Computed values

We ran r²SCAN+rVV10 on SiHCl3 adsorbate on the (101) surface of α-cristobalite SiO2 bearing 2.4 Me3SiO– and 2.4 OH groups per nm² (molecular adsorption, coverage 0.61 nm⁻²) (remark: one of several forms of this termination) and found that its shortest nonbonded Cl···H distance between adsorbate Cl and surface H is 2.94 Å, its largest Si-Cl bond length change upon adsorption is 0.004 Å and its largest Si-H bond length change upon adsorption is -0.002 Å.